Calculations on Mo2Co3Pt4 (C2/m, no. 12) with LDA yield an electronic DOS in a window of about ±0.4 eV centered on the Fermi energy of 1.009 states/eV per atom, a spin polarization near the Fermi level of -29.11 % and a largest single-site spin moment (m_max) of 1.007 Bohr magnetons.
With r²SCAN, we obtain for a neutral sodium antisite on the magnesium site (Na_Mg) in NaMgIrH6 (F-43m, no. 216) (36-atom cell, from the pure elements) an E_f of 2.51 eV.
Calculations on Cr substituting for Nb (site 3 of 3) in Ta7Nb5 (Cmmm) (1 in 10) with MS-B86bl yield an electronic DOS in a window of about ±0.4 eV centered on the Fermi energy of 1.336 states/eV per atom.
With HSE06, we obtain for Sc4CoPd2Zn (R-3m, no. 166) (remark: doubtful: it includes the strain energy of another functional's geometry) an enthalpy of formation of -0.63 eV per atom.
Calculations on a neutral H interstitial in Ti6CoGa2 (P-62m) (27-atom cell) with r²SCAN yield an electronic DOS in a window of about ±0.4 eV centered on the Fermi energy of 1.030 states/eV per atom.
With AM05, we obtain for the Ti3Pd3Ge2Si(10-10) surface (P-62m, no. 189) (5.7 Å film) a calculated bandgap energy of 0.00 eV.
With PET-OMAD-S (machine-learned potential), we obtain for MgAu8Al2 (C2/m, no. 12) a softest optical mode frequency at q = 0 (negative if unstable) of 35.83 cm⁻¹.
Calculations on the Co2Cu5(0 0 1) surface (C2/m, no. 12) (7.6 Å film) with r²SCAN yield a WF of 4.53 eV.
Calculations on InGaB4As6 (Cm, no. 8) with PBEsol (remark: doubtful: it relaxed to a cell whose proportions differ from the given one's by over 8%) yield an enthalpy of formation of 0.06 eV per atom.
Calculations on IrCo2NiGa4 (R-3m, no. 166) with r²SCAN yield a unit-cell edge length a of 4.133 Å, a c-axis lattice parameter of 20.26 Å, a ρ of 10.77 g/cm³, an average nearest-neighbor distance of 2.475 Å and a shortest interatomic contact of 2.457 Å.
With SevenNet-l3i5+D3(BJ) (machine-learned potential), we obtain for SrCa4MgO6 (C2/m) a cell volume per atom of 13.6 Å³/atom.
Calculations on Ba2Pd6GaAs (R-3m) with PBEsol yield an incompressibility of 92 GPa.
With HSE06, we obtain for the (11-20) surface of Co4PdNi (P3m1) (7.6 Å film) (remark: doubtful: the run may have ended in a false, metastable or unconverged electronic or spin state) a magnetic moment of 1.52 μ_B/atom.
With r²SCAN, we obtain for a substitutional hafnium impurity at the titanium site (Hf_Ti) in TiVAl2 (P4/mmm, no. 123) (1 in 9) a substitutional energy of 0.36 eV.
With HSE06, we obtain for the ordered Cs0.2Rb0.8F(1 0 0) surface (C2/m, no. 12) (5.8 Å film) a γ_surf of 0.45 J/m2.
Calculations on V3W2Mo3 (Immm, no. 71) with PBEsol yield a θD^el of 409.1 K.
With LDA, we obtain for Y3Ta6ON11 (Amm2) (close pair) (remark: doubtful: it includes the strain energy of another functional's geometry) a pair interaction energy (negative = attractive) of 0.030 eV.
With r²SCAN, we obtain for the (10-10) surface of Pd6InBi2 (P-62m) (6.5 Å film) a γ_surf of 0.96 J/m2.
Calculations on In3Ga3As2Sb4 (C222, no. 21) with HSE06 yield a cell volume per atom of 23.7 Å³/atom.
With PBEsol, we obtain for the Mg2PdAu8(0 0 1) surface (C2/m, no. 12) (6.2 Å film) an electronic DOS in a window of about ±0.2 eV centered on the Fermi energy of 0.368 states/eV per atom.
With PBEsol+DMFT, we obtain for MnCo2Sn3 (Cmmm, no. 65) a largest screened d-shell local moment in the paramagnetic phase of 3.020 Bohr magnetons and a max. d-shell μ_inst of 3.260 Bohr magnetons.
Calculations on a substitutional strontium impurity at the europium site (Sr_Eu) in EuIrAl4Si2 (P4/mmm, no. 123) (1 in 4) with HSE06 yield an electronic DOS in a window of about ±0.4 eV centered on the Fermi energy of 0.198 states/eV per atom, a spin polarization near the Fermi level of 5.02 %, a M_tot per cell of 20.89 Bohr magnetons and a largest single-site spin moment (m_max) of 6.933 Bohr magnetons.
With r²SCAN+D3(BJ), we obtain for a neutral titanium antisite on the vanadium site (Ti_V) (next to 4 Ti and 4 V) in TiV2Ir (F-43m, no. 216) (32-atom cell) an electronic DOS in a window of about ±0.4 eV centered on the Fermi energy of 0.817 states/eV per atom.
With HSE06, we obtain for a substitutional antimony impurity at the phosphorus site (Sb_P) (site 6 of 7) in In5Al3P7As (R3m, no. 160) (1 in 28) a substitutional energy of 0.89 eV.
Calculations on the (10-11) surface of Mo2O3 (R-3c) (9.7 Å film) with PBEsol yield an electronic DOS in a window of about ±0.2 eV centered on the Fermi energy of 0.358 states/eV per atom.
Calculations on a substitutional arsenic impurity at the germanium site (As_Ge) (site 1 of 11) in ordered Ge0.6875Si0.3125 (P1, no. 1) (1 in 44) with HSE06 (remark: doubtful) yield a substitutional energy of 0.80 eV.
Calculations on ScTiIr (P-62m, no. 189) with PET-MAD-S 1.6 (machine-learned potential) (remark: without LO-TO splitting) yield a highest-frequency Γ mode without LO–TO splitting of 307 cm⁻¹.
Calculations on Y substituting for Zr in PbZrO3 (Imma) (1 in 6) with HSE06 yield a substitutional energy of 2.92 eV.
Calculations on a substitutional sulfur impurity at the chlorine site (S_Cl) in Rb2AuCl (R-3m, no. 166) (1 in 7) with r²SCAN yield a M_tot per cell of 1 Bohr magnetons.
With DSH, we obtain for a neutral aluminum antisite on the arsenic site (Al_As) in Ga2Al2P3As (Cmm2, no. 35) (32-atom cell) (remark: doubtful: the k-mesh, or the interpolation on it, may be too coarse) a calculated electronic gap between occupied and empty levels of 0.000 eV.
Calculations on the (001) surface of Au5Ag6Ga (Immm) (6.0 Å film) with LDA (remark: doubtful) yield an electronic DOS in a window of about ±0.2 eV centered on the Fermi energy of 0.375 states/eV per atom.
Calculations on the rutile germanium oxide(1 0 0) surface (4.4 Å film) with LDA yield an electron affinity (EA) of 6.26 eV.